Crystal; Case; Method; Remark; Result
(101)-oriented alpha-cristobalite SiO2 with 4.9 Q3 Si-OH surface sites per nm²; band of the antisymmetric Si-O stretch of O bonded to two Si (one mode per cell) at the reacting site after the step O-SiH3* + H2O → O-SiH2(OH)* + H2 (earlier: SiH3(NiPr2) binds at O-H and loses NiPr2 as HNiPr2), 1.6 nm² cell; rev-vdW-DF2; "such values missed their lab check in r2SCAN+rVV10; the product may have lower forms"; wave number (harmonic) 1132 cm-1
alpha-Al2O3; Ga–H complex (Ga_{Al}–H_{i}), charge +1, C1 symmetry, local vibrational mode: the 3rd highest of 3, a bend or wag of H across its bond to O; DFT-r2SCAN; may lie within the host's longitudinal optical band; "wave number within the harmonic approximation 929 cm-1; ω_harm (¹⁶O→¹⁸O, one O at 0.99 Å from defect H) 924 cm-1"
(110)-oriented Si with Cl surface termination; band of the symmetric Si-Cl stretch of Cl bonded to Si (one mode per cell) at the reacting site after the step SiCl2(g) + Cl* → SiCl3* (at a surface Si atom), 1.3 nm² cell; DFT-PBEsol; the product may have lower forms; wave number (harmonic) 494 cm-1
β-Si3N4(0001) with 6.0 NH2/nm² and 6.0 NH/nm²; "band of the skeletal bend at CH bonded to two C and Hf (the lower in wavenumber of 2 such; 2 modes per cell) at the reacting site after the step N-H* + HfCp(NMe2)3 → N-Hf(C5H5)(NMe2)2* + HNMe2, 1.5 nm² cell"; r²SCAN+rVV10; "such values missed their lab check in r2SCAN+rVV10; the product may have lower forms"; "harmonic vibrational frequency (intensity-weighted average) 634 cm-1; ω_harm (D in place of H) 557 cm-1"
hydroxylated m-HfO2(-111) surface (OH coverage: 2.3 nm⁻² terminal, 2.3 nm⁻² bridging); "band of the C-N stretch of NH bonded to C and Hf (mixed with the bend of CH bonded to two C; one mode per cell) at the reacting site after the step OH* + aniline → NHPh* + H2O, 1.3 nm² cell"; rev-vdW-DF2; "such values missed their lab check in r2SCAN+rVV10; the product may have lower forms"; wave number (harmonic) 1242 cm-1
ZnO; Cu–H complex (Cu_{Zn}–H_{i}), charge 0, Cs symmetry, local vibrational mode: the 3rd highest of 4, a bend or wag of H across its bond to O; HSE06 at r²SCAN's lattice; -; wave number within the harmonic approximation 779 cm-1